Calculations on the gas-phase reaction WCl6 + PH3 → W(PH2)Cl5 + HCl with ωB97X-D3(BJ) yield an activation entropy at 298 K and 1 bar (from separated reactants, singlet path) of -141.9 J/(mol K) and a zero-point contribution to the activation enthalpy (from separated reactants, singlet path) of 2.7 kJ/mol.
Calculations on the gas-phase protolysis Ta(CH3O)3(OH)2 + H2O → Ta(CH3O)2(OH)3 + CH3OH with ωB97X-D3(BJ) yield an activation entropy at 298 K and 1 bar (from separated reactants, singlet path) of -174.0 J/(mol K) and a zero-point contribution to the activation enthalpy (from separated reactants, singlet path) of 1.5 kJ/mol.
With ωB97X-D3(BJ), we obtain for the gas-phase abstraction reaction Ru(C4H6)(PhEt) + F → Ru(cyclo[C(CHCH3)CHCHCHCHCH])(CH2CHCHCH2) + HF (PhEt: ethylbenzene) an activation entropy at 298 K and 1 bar (from separated reactants, doublet path) of -122.3 J/(mol K) and a zero-point contribution to the activation enthalpy (from separated reactants, doublet path) of -12.5 kJ/mol.
With ωB97X-D3(BJ), we obtain for the gas-phase abstraction reaction between Mo(N(CH3)2)4 and CH3 producing Mo(CH3NCH2)(N(CH3)2)3 plus CH4 an activation entropy at 298 K and 1 bar (from separated reactants, doublet path) of -177.2 J/(mol K) and a zero-point contribution to the activation enthalpy (from separated reactants, doublet path) of 14.2 kJ/mol.
With ωB97X-D3(BJ), we obtain for the gas-phase oxidative addition of CH4 to CoH(PF3)3 to form CoH2(CH3)(PF3)3 an activation entropy at 298 K and 1 bar (from separated reactants, singlet path) of -146.5 J/(mol K) and a zero-point contribution to the activation enthalpy (from separated reactants, singlet path) of 1.0 kJ/mol.
Calculations on the gas-phase oxidative addition Pt(CH3)2(cod) + H2S → PtH(CH3)2(cod)(SH) (cod: 1,5-cyclooctadiene) with ωB97X-D3(BJ) yield an activation entropy at 298 K and 1 bar (from separated reactants, singlet path) of -152.1 J/(mol K) and a zero-point contribution to the activation enthalpy (from separated reactants, singlet path) of 4.3 kJ/mol.
With ωB97X-D3(BJ), we obtain for the gas-phase abstraction Rh(EtCp)(chd) + OH → Rh(cyclo[C(CH2CH2)CHCHCHCH])(chd) + H2O (chd: 1,3-cyclohexadiene) an activation entropy at 298 K and 1 bar (from separated reactants, doublet path) of -147.6 J/(mol K) and a zero-point contribution to the activation enthalpy (from separated reactants, doublet path) of -4.7 kJ/mol.
Calculations on the gas-phase oxidative addition Ir(EtCp)(CO) + SiH2Cl2 → Ir(SiH2Cl)(EtCp)Cl(CO) with ωB97X-D3(BJ) yield an activation entropy at 298 K and 1 bar (from separated reactants, triplet path) of -191.2 J/(mol K) and a zero-point contribution to the activation enthalpy (from separated reactants, triplet path) of 1.0 kJ/mol.
With ωB97X-D3(BJ), we obtain for the bimolecular gas-phase abstraction step NH2 + RhH(CO)4 → NH3 + Rh(CO)4 an activation entropy at 298 K and 1 bar (from separated reactants, doublet path) of -119.7 J/(mol K) and a zero-point contribution to the activation enthalpy (from separated reactants, doublet path) of 4.5 kJ/mol.
With ωB97X-D3(BJ), we obtain for the gas-phase ligand exchange Rh(Me-amd)(CO)2 + Zn(C2H5)2 → Rh(C2H5)(CO)2 + Zn(Me-amd)(C2H5) (Me-amd: N,N'-dimethylacetamidinate) an activation entropy at 298 K and 1 bar (from separated reactants, singlet path) of -204.1 J/(mol K) and a zero-point contribution to the activation enthalpy (from separated reactants, singlet path) of 2.5 kJ/mol.
With ωB97X-D3(BJ), we obtain for the reaction of Ti(CH3)Cl3 with SiHCl3 to form Ti(SiCl3)(CH3)Cl2 and HCl in the gas phase an activation entropy at 298 K and 1 bar (from separated reactants, singlet path) of -172.6 J/(mol K) and a zero-point contribution to the activation enthalpy (from separated reactants, singlet path) of -3.5 kJ/mol.
With PBE0-D3(BJ), we obtain for the gas-phase reaction HfCl3(OiPr) → HfCl3(OH) + propene (remark: not checked against measurements) an activation entropy at 298 K and 1 bar (one step) of 9 J/(mol K).